The reaction Si-C + HCl → Si-Cl + H-C of one molecule with one Si-C bond in amorphous silicon oxycarbide with 9% C and no H (modelled as Si42C10O64) (at one 1.89 Å bond picked as typical, with the attacked Si bonded to 3 O and 1 C, and the leaving C to 4 Si at angles of 107°, 114° and 117° to the bond) was studied in r2SCAN+rVV10 (remark: barely checked against measurements; the glass is a bond-switching model; probably about 0.2 eV too low, to judge by coupled cluster on molecules), where its transition-state energy relative to the gas-phase molecule and pristine glass equals 2.71 eV and its activation energy relative to the molecule's lowest-energy state next to the bond equals 1.79 eV.

Within LAK on r2SCAN geometries, a Zn atom (bonded to 4 O; 3.87 Å from the defect) at interstitial H (charge +1; as a hydroxyl; nearest metals Zn at 2.4 Å, Zn at 2.5 Å, Zn at 2.7 Å, In at 2.8 Å and Zn at 3.0 Å) in amorphous In-Zn oxide (In:Zn = 1:3) (remark: such values missed their lab check; a learned potential made the glass; the sign means little, as η is near 1) is found to have a ⁶⁷Zn NQCC (C_Q) of -15.5 MHz.